Relaxed structures from a DFT study of interstitial Be at the Ga core of the 30° Shockley partial in GaAs (F-43m)

They can include metastable forms and reference structures, such as a clean host or a free molecule. Learned potentials proposed many of the starting structures, and made any amorphous part.

The defect in the perfect supercell (As288BeGa288, charge +2), relaxed in r2SCAN:
577
Lattice="20.8284 -19.6372 0 20.8284 19.6372 0 0 0 16.0337" pbc="T T T"
As 20.831 -17.181 0
Ga 23.146 -16.365 0.001
As 16.204 -13.902 0.001
As 23.145 -13.909 0
Ga 18.519 -13.087 0
Ga 25.457 -13.094 0.002
As 11.572 -10.635 0
As 18.518 -10.634 0
As 25.458 -10.637 -0.001
Ga 13.887 -9.819 0
Ga 20.83 -9.816 0
Ga 27.764 -9.812 0.018
As 13.887 -7.365 0
As 20.832 -7.362 0
Ga 9.258 -6.55 0.001
Ga 16.201 -6.549 0
Ga 23.143 -6.542 0
Ga 30.102 -6.549 0.037
As 9.257 -4.096 0
As 16.201 -4.095 0
As 23.141 -4.089 0
As 37.025 -4.093 0.003
Ga 4.633 -3.275 0
Ga 11.572 -3.282 0
Ga 18.513 -3.276 0
Ga 25.449 -3.265 0.001
As 4.628 -0.821 0
As 11.571 -0.827 0.001
As 18.514 -0.821 0.001
As 25.454 -0.814 0
As 32.39 -0.761 0.017
As 39.344 -0.816 0
Ga 0.007 0.002 0.001
Ga 6.943 -0.009 0
Ga 13.886 -0.016 0.001
Ga 20.826 -0.002 0.001
Ga 27.765 0.006 0.002
Ga 34.721 0.024 0.01
As 6.94 2.447 0.001
As 13.887 2.441 0.003
As 20.828 2.453 0.001
As 27.77 2.458 0.001
As 34.717 2.471 0.002
Ga 9.254 3.251 0.001
Ga 16.201 3.253 0.002
Ga 23.142 3.272 0.001
Ga 30.081 3.284 0.002
Ga 37.035 3.284 0.002
As 9.248 5.712 0.004
As 16.206 5.714 0.005
As 23.143 5.727 0.001
As 30.084 5.734 0.001
Ga 11.568 6.483 0.002
Ga 18.523 6.532 0.001
Ga 25.458 6.546 0
Ga 32.4 6.55 0.001
As 11.558 8.959 0.02
As 18.522 8.99 0.004
As 25.457 9 0.001
Ga 13.888 9.717 0.007
Ga 20.84 9.817 -0.001
Ga 27.773 9.819 0.001
As 20.834 12.271 0.005
As 27.771 12.272 0.001
Ga 23.152 13.093 0.002
As 23.144 15.546 0
Ga 18.526 16.367 0.002
Ga 32.357 -3.195 0.071
Ga 19.676 -16.362 2.004
As 19.674 -13.908 2.004
As 26.61 -13.916 2.006
Ga 15.045 -13.086 2.005
Ga 21.988 -13.091 2.004
As 28.92 -10.65 2.01
As 15.045 -10.634 2.005
As 21.988 -10.636 2.003
Ga 10.415 -9.819 2.005
Ga 17.36 -9.818 2.004
Ga 24.299 -9.817 2.005
Ga 31.221 -9.831 2.032
As 10.414 -7.366 2.005
As 17.36 -7.364 2.004
As 24.308 -7.363 1.999
As 31.225 -7.382 2.031
Ga 12.73 -6.55 2.005
Ga 19.672 -6.545 2.004
Ga 26.619 -6.538 2.003
Ga 33.512 -6.548 2.01
As 5.785 -4.093 2.005
As 12.729 -4.096 2.005
As 19.671 -4.091 2.005
As 26.61 -4.087 2.004
As 33.562 -4.093 2.003
Ga 8.101 -3.279 2.004
Ga 15.043 -3.281 2.005
Ga 21.982 -3.271 2.005
Ga 28.918 -3.27 2.009
Ga 35.877 -3.261 2.011
As 1.159 -0.818 2.005
As 8.099 -0.824 2.004
As 15.043 -0.826 2.006
As 21.984 -0.817 2.005
As 28.928 -0.816 2.003
As 35.874 -0.812 2.006
Ga 3.475 -0.002 2.005
Ga 10.414 -0.012 2.005
Ga 17.356 -0.008 2.006
Ga 24.295 0.003 2.005
Ga 31.229 0.033 2.023
Ga 38.192 0.007 2.005
As 10.412 2.445 2.006
As 17.358 2.45 2.007
As 3.471 2.452 2.005
As 24.298 2.456 2.005
As 31.239 2.477 2.011
As 38.188 2.458 2.004
Ga 5.784 3.264 2.006
Ga 12.727 3.251 2.006
Ga 19.672 3.267 2.005
Ga 26.612 3.276 2.005
Ga 33.557 3.284 2.008
As 12.727 5.712 2.012
As 19.673 5.724 2.007
As 26.613 5.729 2.005
As 33.558 5.735 2.006
Ga 8.092 6.529 2.011
Ga 15.038 6.529 2
Ga 21.988 6.544 2.005
Ga 28.927 6.55 2.006
As 15.052 9.003 2.025
As 21.986 8.999 2.006
As 28.928 9.002 2.005
Ga 17.374 9.827 2
Ga 24.303 9.818 2.005
As 17.337 12.279 1.996
As 24.3 12.272 2.007
Ga 19.668 13.099 1.997
Ga 26.616 13.091 2.005
As 19.673 15.55 2.006
Ga 21.993 16.367 2.004
As 20.83 -17.181 4.008
Ga 23.144 -16.366 4.009
As 16.202 -13.908 4.008
As 23.142 -13.911 4.008
Ga 18.517 -13.09 4.008
Ga 25.453 -13.096 4.01
As 11.573 -10.635 4.009
As 18.517 -10.637 4.008
As 25.453 -10.641 4.008
Ga 13.888 -9.819 4.009
Ga 20.83 -9.818 4.008
Ga 27.761 -9.821 4.014
As 13.888 -7.365 4.009
As 20.832 -7.364 4.006
As 27.763 -7.367 4.011
Ga 9.257 -6.548 4.009
Ga 16.203 -6.549 4.009
Ga 23.144 -6.544 4.005
Ga 30.063 -6.536 4.031
As 9.257 -4.094 4.009
As 16.201 -4.095 4.009
As 23.142 -4.091 4.008
As 30.082 -4.088 4.01
As 37.03 -4.084 4.01
Ga 4.63 -3.275 4.008
Ga 11.572 -3.28 4.008
Ga 18.513 -3.275 4.009
Ga 25.45 -3.268 4.01
Ga 32.393 -3.269 4.013
As 4.628 -0.821 4.009
As 11.571 -0.825 4.009
As 18.514 -0.82 4.01
As 25.454 -0.816 4.009
As 32.401 -0.816 4.007
As 39.345 -0.813 4.009
Ga 0.005 0.003 4.009
Ga 6.943 -0.008 4.009
Ga 13.885 -0.011 4.009
Ga 20.826 -0.001 4.009
Ga 27.765 0.003 4.009
Ga 34.714 0.008 4.011
As 6.941 2.448 4.009
As 13.886 2.446 4.01
As 20.827 2.454 4.01
As 27.77 2.456 4.009
As 34.715 2.459 4.008
Ga 9.254 3.259 4.01
Ga 16.197 3.268 4.007
Ga 23.141 3.274 4.009
Ga 30.08 3.285 4.016
Ga 37.031 3.277 4.009
As 9.253 5.716 4.011
As 16.197 5.731 4.008
As 23.141 5.728 4.01
As 30.084 5.735 4.012
Ga 11.563 6.527 4.014
Ga 18.514 6.545 4.007
Ga 25.456 6.546 4.009
Ga 32.4 6.55 4.01
As 11.568 8.986 4.015
As 18.51 9.002 4.009
As 25.455 9 4.01
Ga 13.869 9.826 4.021
Ga 20.829 9.821 4.008
Ga 27.77 9.821 4.008
As 13.883 12.279 3.998
As 20.817 12.275 4.005
As 27.769 12.274 4.01
Ga 16.198 13.104 4.01
Ga 23.139 13.093 4.006
As 23.142 15.546 4.009
Ga 18.52 16.373 4.01
Ga 19.674 -16.362 6.013
As 19.673 -13.909 6.013
As 26.61 -13.916 6.013
Ga 15.045 -13.09 6.013
Ga 21.985 -13.092 6.013
As 15.046 -10.637 6.013
As 21.985 -10.638 6.013
As 28.922 -10.645 6.013
Ga 10.415 -9.818 6.013
Ga 17.36 -9.819 6.013
Ga 24.296 -9.819 6.013
Ga 31.227 -9.824 6.012
As 10.415 -7.364 6.013
As 17.362 -7.366 6.013
As 24.295 -7.365 6.013
As 31.241 -7.369 6.013
Ga 12.73 -6.549 6.013
Ga 19.675 -6.547 6.013
Ga 26.6 -6.542 6.013
Ga 33.545 -6.533 6.013
As 5.784 -4.093 6.013
As 12.729 -4.095 6.013
As 19.672 -4.093 6.013
As 26.611 -4.089 6.013
As 33.559 -4.084 6.013
Ga 8.1 -3.279 6.013
Ga 15.043 -3.279 6.013
Ga 21.983 -3.273 6.013
Ga 28.918 -3.263 6.013
Ga 35.873 -3.26 6.013
As 1.158 -0.818 6.013
As 8.099 -0.824 6.013
As 15.043 -0.824 6.013
As 21.984 -0.819 6.013
As 28.927 -0.814 6.013
As 35.873 -0.811 6.013
Ga 3.474 -0.002 6.013
Ga 10.413 -0.011 6.013
Ga 17.355 -0.002 6.013
Ga 24.295 0.002 6.013
Ga 31.241 0.002 6.013
Ga 38.189 0.007 6.013
As 10.413 2.445 6.013
As 3.471 2.452 6.013
As 17.354 2.457 6.013
As 24.298 2.456 6.013
As 31.243 2.456 6.013
As 38.187 2.458 6.013
Ga 5.784 3.266 6.013
Ga 12.726 3.258 6.013
Ga 19.669 3.272 6.013
Ga 26.611 3.274 6.013
Ga 33.557 3.277 6.013
As 12.727 5.716 6.013
As 19.668 5.729 6.013
As 26.613 5.728 6.013
As 33.559 5.729 6.013
Ga 8.092 6.535 6.013
Ga 15.036 6.542 6.012
Ga 21.984 6.547 6.013
Ga 28.925 6.554 6.013
As 15.041 9.001 6.012
As 21.981 9.002 6.013
As 28.927 9.005 6.013
Ga 17.356 9.824 6.013
Ga 24.299 9.82 6.013
As 17.351 12.277 6.013
As 24.291 12.274 6.013
Ga 19.67 13.098 6.013
Ga 26.61 13.091 6.013
As 19.672 15.549 6.013
Ga 21.989 16.367 6.013
As 20.83 -17.181 8.017
Ga 23.144 -16.366 8.016
As 16.202 -13.908 8.017
As 23.142 -13.911 8.017
Ga 18.517 -13.09 8.017
Ga 25.453 -13.096 8.015
As 11.573 -10.635 8.016
As 18.517 -10.637 8.017
As 25.453 -10.64 8.017
Ga 13.888 -9.819 8.016
Ga 20.829 -9.818 8.017
Ga 27.761 -9.821 8.011
As 13.888 -7.365 8.016
As 20.832 -7.364 8.019
As 27.763 -7.367 8.014
Ga 9.257 -6.548 8.016
Ga 16.203 -6.549 8.016
Ga 23.144 -6.544 8.02
Ga 30.063 -6.536 7.995
As 9.257 -4.095 8.017
As 16.201 -4.095 8.016
As 23.141 -4.091 8.018
As 30.082 -4.088 8.015
As 37.03 -4.084 8.015
Ga 4.63 -3.275 8.017
Ga 11.572 -3.28 8.017
Ga 18.513 -3.275 8.016
Ga 25.45 -3.268 8.015
Ga 32.393 -3.269 8.012
As 4.628 -0.821 8.017
As 11.571 -0.825 8.016
As 18.514 -0.82 8.015
As 25.454 -0.816 8.017
As 32.401 -0.816 8.019
As 39.345 -0.813 8.016
Ga 0.005 0.003 8.016
Ga 6.943 -0.008 8.016
Ga 13.885 -0.012 8.016
Ga 20.826 -0.001 8.016
Ga 27.765 0.003 8.017
Ga 34.714 0.008 8.015
As 6.941 2.448 8.016
As 13.886 2.446 8.015
As 20.827 2.454 8.015
As 27.77 2.456 8.017
As 34.715 2.459 8.017
Ga 9.254 3.259 8.015
Ga 16.197 3.268 8.018
Ga 23.141 3.274 8.016
Ga 30.08 3.285 8.01
Ga 37.031 3.277 8.017
As 9.253 5.716 8.014
As 16.197 5.731 8.016
As 23.141 5.728 8.015
As 30.084 5.736 8.013
Ga 11.563 6.527 8.011
Ga 18.514 6.545 8.018
Ga 25.456 6.546 8.016
Ga 32.4 6.55 8.015
As 11.568 8.986 8.009
As 18.51 9.002 8.016
As 25.455 9 8.016
Ga 13.869 9.826 8.004
Ga 20.829 9.821 8.018
Ga 27.771 9.82 8.017
As 13.883 12.279 8.028
As 20.817 12.275 8.02
As 27.769 12.274 8.015
Ga 16.198 13.104 8.016
Ga 23.139 13.093 8.019
As 23.142 15.546 8.017
Ga 18.52 16.373 8.015
Ga 19.676 -16.361 10.021
As 19.674 -13.908 10.021
As 26.61 -13.916 10.02
Ga 15.045 -13.086 10.02
Ga 21.988 -13.091 10.021
As 15.045 -10.634 10.021
As 21.988 -10.636 10.022
As 28.92 -10.65 10.016
Ga 10.415 -9.819 10.02
Ga 17.359 -9.818 10.021
Ga 24.299 -9.817 10.02
Ga 31.221 -9.83 9.992
As 10.414 -7.366 10.02
As 17.36 -7.364 10.021
As 24.308 -7.363 10.026
As 31.226 -7.381 9.995
Ga 12.73 -6.55 10.02
Ga 19.672 -6.545 10.021
Ga 26.619 -6.538 10.022
Ga 33.513 -6.549 10.016
As 5.785 -4.093 10.021
As 12.729 -4.096 10.02
As 19.671 -4.091 10.021
As 26.61 -4.087 10.022
As 33.562 -4.094 10.023
Ga 8.101 -3.279 10.021
Ga 15.043 -3.281 10.02
Ga 21.982 -3.271 10.021
Ga 28.918 -3.27 10.016
Ga 35.877 -3.261 10.014
As 1.159 -0.818 10.02
As 8.099 -0.824 10.021
As 15.043 -0.826 10.02
As 21.984 -0.817 10.02
As 28.927 -0.816 10.022
As 35.874 -0.812 10.02
Ga 3.475 -0.002 10.021
Ga 10.414 -0.013 10.021
Ga 17.356 -0.008 10.02
Ga 24.295 0.003 10.02
Ga 31.229 0.033 10.002
Ga 38.192 0.007 10.02
As 10.412 2.445 10.02
As 17.358 2.449 10.018
As 3.471 2.452 10.02
As 24.298 2.456 10.02
As 31.239 2.477 10.014
As 38.188 2.458 10.021
Ga 5.784 3.264 10.02
Ga 12.727 3.25 10.019
Ga 19.672 3.267 10.02
Ga 26.612 3.276 10.02
Ga 33.557 3.285 10.017
As 12.727 5.712 10.013
As 19.673 5.724 10.018
As 26.613 5.729 10.02
As 33.558 5.735 10.02
Ga 8.092 6.529 10.014
Ga 15.038 6.528 10.025
Ga 21.988 6.544 10.02
Ga 28.927 6.55 10.019
As 15.053 9.003 9.999
As 21.986 8.999 10.019
As 28.928 9.002 10.02
Ga 17.374 9.826 10.026
Ga 24.303 9.818 10.02
As 17.337 12.278 10.03
As 24.3 12.272 10.018
Ga 19.668 13.099 10.028
Ga 26.616 13.091 10.02
As 19.673 15.55 10.019
Ga 21.992 16.367 10.021
As 20.831 -17.181 12.025
Ga 23.146 -16.365 12.024
As 16.204 -13.902 12.025
As 23.145 -13.909 12.025
Ga 18.519 -13.087 12.025
Ga 25.457 -13.094 12.023
As 11.572 -10.635 12.025
As 18.518 -10.634 12.025
As 25.458 -10.637 12.026
Ga 13.887 -9.819 12.025
Ga 20.83 -9.816 12.025
Ga 27.764 -9.812 12.008
As 13.887 -7.365 12.025
As 20.832 -7.362 12.026
As 27.788 -7.36 12.035
Ga 9.258 -6.55 12.025
Ga 16.201 -6.549 12.025
Ga 23.143 -6.542 12.025
Ga 30.102 -6.549 11.989
As 9.257 -4.096 12.025
As 16.201 -4.095 12.025
As 23.141 -4.089 12.025
As 30.084 -4.094 12.031
As 37.025 -4.094 12.022
Ga 4.633 -3.275 12.025
Ga 11.572 -3.282 12.025
Ga 18.513 -3.276 12.025
Ga 25.449 -3.265 12.024
Ga 32.356 -3.194 11.954
As 4.628 -0.821 12.025
As 11.571 -0.827 12.025
As 18.514 -0.821 12.024
As 25.454 -0.814 12.025
As 32.39 -0.761 12.009
As 39.344 -0.816 12.025
Ga 0.006 0.001 12.024
Ga 6.943 -0.009 12.025
Ga 13.886 -0.016 12.024
Ga 20.826 -0.002 12.025
Ga 27.765 0.006 12.023
Ga 34.721 0.024 12.016
As 6.94 2.447 12.025
As 13.887 2.441 12.023
As 20.828 2.453 12.024
As 27.77 2.458 12.025
As 34.717 2.471 12.023
Ga 9.254 3.251 12.024
Ga 16.201 3.253 12.023
Ga 23.142 3.272 12.025
Ga 30.081 3.284 12.023
Ga 37.035 3.284 12.023
As 9.248 5.712 12.021
As 16.206 5.714 12.02
As 23.143 5.727 12.024
As 30.084 5.734 12.025
Ga 11.568 6.482 12.024
Ga 18.523 6.532 12.024
Ga 25.458 6.546 12.025
Ga 32.4 6.55 12.025
As 11.558 8.958 12.004
As 18.522 8.99 12.021
As 25.457 9 12.024
Ga 13.888 9.716 12.016
Ga 20.841 9.817 12.026
Ga 27.773 9.819 12.024
As 20.834 12.271 12.021
As 27.771 12.272 12.024
Ga 23.152 13.093 12.023
As 23.144 15.546 12.025
Ga 18.526 16.366 12.024
As 13.838 12.269 12.104
Ga 16.223 13.088 12.061
Ga 19.684 -16.352 14.029
As 19.678 -13.901 14.03
As 26.615 -13.908 14.029
Ga 15.045 -13.087 14.029
Ga 21.991 -13.087 14.029
As 15.045 -10.635 14.03
As 21.99 -10.633 14.03
As 28.904 -10.636 14.029
Ga 10.415 -9.819 14.029
Ga 17.359 -9.818 14.029
Ga 24.3 -9.814 14.029
As 10.414 -7.365 14.03
As 17.36 -7.364 14.03
As 24.305 -7.361 14.029
As 31.335 -7.368 14.03
Ga 12.729 -6.55 14.029
Ga 19.672 -6.545 14.029
Ga 26.612 -6.535 14.029
Ga 33.557 -6.114 14.03
As 5.786 -4.094 14.03
As 12.729 -4.096 14.029
As 19.671 -4.091 14.029
As 26.61 -4.085 14.03
As 33.557 -3.78 14.029
Ga 8.101 -3.28 14.029
Ga 15.043 -3.281 14.029
Ga 21.982 -3.271 14.029
Ga 28.916 -3.262 14.03
Ga 35.955 -3.194 14.03
As 1.16 -0.816 14.03
As 8.098 -0.826 14.03
As 15.043 -0.826 14.029
As 21.984 -0.817 14.029
As 28.925 -0.813 14.03
As 35.892 -0.761 14.03
Ga 3.477 0.001 14.029
Ga 10.413 -0.017 14.029
Ga 17.356 -0.009 14.029
Ga 24.295 0.004 14.03
Ga 31.23 0.023 14.03
Ga 38.212 0.033 14.03
As 10.41 2.44 14.029
As 17.358 2.448 14.029
As 3.474 2.456 14.03
As 24.298 2.457 14.03
As 31.24 2.471 14.03
As 38.197 2.477 14.03
Ga 12.727 3.235 14.03
Ga 5.788 3.269 14.029
Ga 19.673 3.265 14.029
Ga 26.612 3.276 14.029
Ga 33.558 3.283 14.03
As 12.728 5.696 14.03
As 19.675 5.722 14.03
As 26.614 5.729 14.03
As 33.558 5.734 14.03
Ga 8.104 6.527 14.03
Ga 15.045 6.485 14.029
Ga 21.991 6.542 14.029
Ga 28.927 6.55 14.029
As 15.066 8.961 14.029
As 21.99 8.998 14.03
As 28.928 9.002 14.03
Ga 10.402 9.715 14.028
Ga 17.392 9.808 14.029
Ga 24.306 9.818 14.029
Be 12.721 11.28 14.029
As 17.39 12.257 14.029
As 24.3 12.272 14.03
Ga 19.708 13.1 14.029
Ga 26.617 13.09 14.029
As 19.676 15.549 14.03
Ga 21.996 16.369 14.03
As 27.788 -7.36 16.023
As 30.084 -4.094 16.028
As 13.839 12.27 15.956
Ga 16.224 13.089 15.998
